Ta3W3Mo [#8], neutral vacancy on the Ta sublattice (site 3 of 3), 28-atom cell, chemical potentials of the pure elements | PET-OMAD-S (machine-learned potential) | ΔEf 3.76 eV
HfRh3B [#221], neutral vacancy on the B sublattice, 35-atom cell, chemical potentials of the pure elements | r²SCAN | ΔEf -0.04 eV
PbSnSTe [#2] | SOGGA | computed energy of the lowest unoccupied state relative to the highest occupied state 0.000 eV
AuSnSb [#156], neutral vacancy on the Sb sublattice, 27-site supercell | PBEsol | electronic density of states near the Fermi level (within about 0.4 eV) 0.485 states/eV per atom